DFT results

Calculations on the reaction O-H* + AlMe2Cl → O-AlMeCl* + CH4 (first ligand exchange) on HfO2 (amorphous, OH coverage 6.7 nm⁻²) (1.19 nm² cell) with transition-state theory on r²SCAN+rVV10 (remark: this method missed its lab check on barriers; one patch of a glass that a learned potential made; other bonds change too) yield a common logarithm of the rate coefficient in s⁻¹ for reaction from the adsorbed state at T = 100 °C of 4.5, a common logarithm of the rate coefficient in s⁻¹ for reaction from the adsorbed state at T = 200 °C of 6.2, a common logarithm of the rate coefficient in s⁻¹ for reaction from the adsorbed state at T = 300 °C of 7.3 and a common logarithm of the rate coefficient in s⁻¹ for reaction from the adsorbed state at T = 400 °C of 8.1. Calculations on the reaction N-H* + AlMe3 → N-AlMe2* + CH4 (first ligand exchange) on (10-10) face of GaN with all outermost Ga singly NH2-terminated and all outermost N singly H-terminated (0.99 nm² cell) with transition-state theory on rev-vdW-DF2//r²SCAN+rVV10 (remark: r2SCAN+rVV10 missed its lab check on barriers) yield a common logarithm of the rate coefficient in s⁻¹ for reaction from the adsorbed state at T = 100 °C of -0.7, a common logarithm of the rate coefficient in s⁻¹ for reaction from the adsorbed state at T = 200 °C of 2.1, a common logarithm of the rate coefficient in s⁻¹ for reaction from the adsorbed state at T = 300 °C of 3.9 and a common logarithm of the rate coefficient in s⁻¹ for reaction from the adsorbed state at T = 400 °C of 5.2. Calculations on the reaction O-H* + O-Zr(OH)3* → (O)2Zr(OH)2* + H2O (condensation; following O-H* + ZrCl4 → O-ZrCl3* + HCl and then O-ZrCl3* + H2O → O-ZrCl2(OH)* + HCl and then O-ZrCl2(OH)* + H2O → O-ZrCl(OH)2* + HCl and then O-ZrCl(OH)2* + H2O → O-Zr(OH)3* + HCl; the grafted Zr is bonded to one O and one OH of the surface) on SiO2 (amorphous, OH coverage 4.1 nm⁻²) (1.45 nm² cell) with transition-state theory on HSE06-D3(BJ)//r²SCAN+rVV10 (remark: not checked against measurements; may be largely strain; one patch of a glass that a learned potential made) yield a base-10 logarithm of the rate constant in s⁻¹ for crossing the activation barrier at 100 °C of 7.3, a base-10 logarithm of the rate constant in s⁻¹ for crossing the activation barrier at 200 °C of 8.4, a base-10 logarithm of the rate constant in s⁻¹ for crossing the activation barrier at 300 °C of 9.1 and a base-10 logarithm of the rate constant in s⁻¹ for crossing the activation barrier at 400 °C of 9.6. With transition-state theory on r²SCAN+rVV10, we obtain for the reaction Si-H* + Pt(acac)2 → Si-Pt(acac)* + Hacac (ligand exchange on a hydrogen-ended surface) on Si(100)-(2×1), with one H on each dimer atom (1.18 nm² cell) (remark: not checked against measurements; a higher saddle may lie on the way; crowded by its periodic images) a common logarithm of the rate coefficient in s⁻¹ for reaction from the adsorbed state at T = 100 °C of -1.8, a common logarithm of the rate coefficient in s⁻¹ for reaction from the adsorbed state at T = 200 °C of 1.3, a common logarithm of the rate coefficient in s⁻¹ for reaction from the adsorbed state at T = 300 °C of 3.3 and a common logarithm of the rate coefficient in s⁻¹ for reaction from the adsorbed state at T = 400 °C of 4.7. With transition-state theory on r²SCAN+rVV10, we obtain for the reaction N-H* + InMe3 → N-InMe2* + CH4 (first ligand exchange) on amorphous Si3N4 with 4.3 NH2 and 4.3 NH per nm² (1.16 nm² cell) (remark: this method missed its lab check on barriers; its edge-sharing tetrahedra may be unusually reactive; one patch of a glass that a learned potential made) a common logarithm of the rate coefficient in s⁻¹ for reaction from the adsorbed state at T = 400 °C of 5.5. Calculations on the reaction O-H* + GaMe3 → O-GaMe2* + CH4 (first ligand exchange) on hydroxylated wurtzite ZnO(10-10) with 3.0 terminal OH, 3.0 bridging OH and 3.0 H2O per nm² (1.34 nm² cell) with transition-state theory on ωB97M-V//r²SCAN+rVV10 (remark: r2SCAN+rVV10 missed its lab check on barriers) yield a log10 of the rate coefficient in s⁻¹ for crossing the barrier out of the adsorbed state at 300 °C of 6.3 and a log10 of the rate coefficient in s⁻¹ for crossing the barrier out of the adsorbed state at 400 °C of 7.3. Calculations on the etch step (*Ge)GeBr3 + HF(g) + H2O(g) → *GeH + GeBr3F(g) + H2O(g) (HF breaking the last Ge-Ge back bond, with H2O as the proton's relay) on Ge(111), with one H on each top Ge atom (1.25 nm² cell) with transition-state theory on RPBE//r²SCAN+rVV10 (remark: r2SCAN+rVV10 missed its lab check on barriers; a lower path may exist) yield a common logarithm of the rate coefficient in s⁻¹ for crossing the barrier from the adsorbed state at 25 °C of -32.2. Calculations on the reaction O-H* + Sn(OMe)4 → O-Sn(OMe)3* + MeOH (first ligand exchange) on hydroxylated β-Ga2O3(010) surface (5.8 terminal OH nm⁻², 5.8 bridging OH nm⁻²) (1.37 nm² cell) with transition-state theory on r²SCAN+rVV10 (remark: this method missed its lab check on barriers; a higher saddle may lie on the way; other bonds change too; the products lie above the transition state) yield a log10 of the rate coefficient in s⁻¹ for crossing the barrier out of the adsorbed state at 100 °C of -6.6, a log10 of the rate coefficient in s⁻¹ for crossing the barrier out of the adsorbed state at 200 °C of -2.4, a log10 of the rate coefficient in s⁻¹ for crossing the barrier out of the adsorbed state at 300 °C of 0.4 and a log10 of the rate coefficient in s⁻¹ for crossing the barrier out of the adsorbed state at 400 °C of 2.3. With transition-state theory on r²SCAN+rVV10, we obtain for the etch step (*Si)2SiCl2 → the surface without it + SiCl2(g) (SiCl2 leaving; once the site has reacted with 1 HCl) on Si0.5Ge0.5(100)-(2×1):Cl (one Cl per dimer atom) (at the Si that starts bonded to Cl at 2.06, Cl at 2.07, Si at 2.36 and Si at 2.38 Å, whose 2.36 Å bond breaks, whose 2.38 Å bond breaks, 1.22 nm² cell) (remark: this method missed its lab check on barriers; a lower path may exist; includes the strain of a crowded layer; one random arrangement of the alloy; other bonds change too; the products lie above the transition state) a base-10 logarithm of the rate constant k (s⁻¹) for crossing the activation barrier at 25 °C of -24.9, a base-10 logarithm of the rate constant k (s⁻¹) for crossing the activation barrier at 250 °C of -8.3 and a base-10 logarithm of the rate constant k (s⁻¹) for crossing the activation barrier at 600 °C of 0.5. With transition-state theory on HSE06-D3(BJ)//r²SCAN+rVV10, we obtain for the reaction NH2* + N2H4 → NHNH2* + NH3 (surface group's replacement) on amorphous Si2N2O with 1.7 NH2, 3.4 OH and 3.4 NH per nm² (1.18 nm² cell) (remark: not checked against measurements; its edge-sharing tetrahedra may be unusually reactive; one patch of a glass that a learned potential made) a common logarithm of the rate coefficient in s⁻¹ for reaction from the adsorbed state at T = 300 °C of -0.3 and a common logarithm of the rate coefficient in s⁻¹ for reaction from the adsorbed state at T = 400 °C of 1.6. Calculations on the reaction C2H5* + H* → C2H6(g) (recombinative desorption) at two top atoms that face each other across a trough (Al-C2H5 and Sb-H) on AlSb (110) surface, otherwise clean (1.61 nm² cell) with transition-state theory on r²SCAN+rVV10 (remark: this method missed its lab check on barriers) yield a log₁₀ of the first-order rate constant for barrier crossing at 400 °C, in s⁻¹ of 6.1, a log₁₀ of the first-order rate constant for barrier crossing at 550 °C, in s⁻¹ of 7.3 and a log₁₀ of the first-order rate constant for barrier crossing at 700 °C, in s⁻¹ of 8.1. With transition-state theory on RPBE//r²SCAN+rVV10, we obtain for the reaction PH3(g) → PH2* + H* (dissociative adsorption; PH2 goes to the Al atom and H to the N atom) at two top atoms that face each other across a trough (bare Al and bare N) on clean (10-10) surface of AlN (1.23 nm² cell) (remark: r2SCAN+rVV10 missed its lab check on barriers) a common logarithm of the rate coefficient in s⁻¹ for reaction from the adsorbed state at T = 1100 °C of 12.3, a common logarithm of the rate coefficient in s⁻¹ for reaction from the adsorbed state at T = 1350 °C of 12.5 and a common logarithm of the rate coefficient in s⁻¹ for reaction from the adsorbed state at T = 1600 °C of 12.6.